Calculated properties

ordered W0.75Mo0.25STe (Pm), neutral tungsten vacancy defect (next to 2 Mo, 1 S and 5 Te), 24-atom cell, from the pure elements | PBE+D3(BJ) | ΔEf 1.98 eV